Calculated properties

Boltzmann equation in PET-MAD, on a structure that the potential relaxed and DFT didn't run on Ca₃Cd₃Te₂O₁₂ (space group Ia3̄d), temperature: 300 finished: mean ratio of phonon linewidth to phonon frequency at room temperature from the Boltzmann equation with MLIP force constants = 72.6 %
Boltzmann equation in PET-MAD, on a structure that the potential relaxed and DFT didn't run on α-MgAgSb, temperature: 300 finished: mean ratio of phonon linewidth to phonon frequency at room temperature from the Boltzmann equation with MLIP force constants = 11.2 %
Boltzmann equation in PET-MAD, on a structure that the potential relaxed and DFT didn't run on Li₃LaOI₄ (space group P4/nmm), temperature: 300 finished: mean ratio of phonon linewidth to phonon frequency at room temperature from the Boltzmann equation with MLIP force constants = 16.2 %
Boltzmann equation in PET-MAD, on a structure that the potential relaxed and DFT didn't run on K₂Ag₃InS₄ (space group Pmc2₁), temperature: 300 finished: mean ratio of phonon linewidth to phonon frequency at room temperature from the Boltzmann equation with MLIP force constants = 11.4 %
Boltzmann equation in PET-MAD, on a structure that the potential relaxed and DFT didn't run on Na₂Ca₃I₈ (space group R3̄m), temperature: 300 finished: mean ratio of phonon linewidth to phonon frequency at room temperature from the Boltzmann equation with MLIP force constants = 9.6 %
Boltzmann equation in PET-MAD, on a structure that the potential relaxed and DFT didn't run on Fr₂HfF₆ (space group Fm3̄m), temperature: 300 finished: mean ratio of phonon linewidth to phonon frequency at room temperature from the Boltzmann equation with MLIP force constants = 40.7 %
Boltzmann equation in PET-MAD, on a structure that the potential relaxed and DFT didn't run on NaLiBeF4 (space group R-3), temperature: 300 finished: mean ratio of phonon linewidth to phonon frequency at room temperature from the Boltzmann equation with MLIP force constants = 8.5 %
Boltzmann equation in PET-MAD, on a structure that the potential relaxed and DFT didn't run on NeIr4P12 (space group Im-3), temperature: 300 finished: mean ratio of phonon linewidth to phonon frequency at room temperature from the Boltzmann equation with MLIP force constants = 0.6 %, 4-phonon scattering normalised by total scattering for heat-transporting modes at room temperature (phonon Boltzmann equation, MLFF) = 4 %